Calculated properties

When Y3In2Al3N8 [Cm, #8] (-2.4% biaxial strain in the (001) plane) is calculated with PW91, the orientationally averaged effective hole mass (harmonic average) is 0.664 m_e.

When GeSn2N4 [P2_1/m, #11] (+2% uniaxial strain along [001], other dimensions held) is calculated with PBEsol (remark: doubtful), the orientationally averaged effective hole mass (harmonic average) is 3.883 m_e.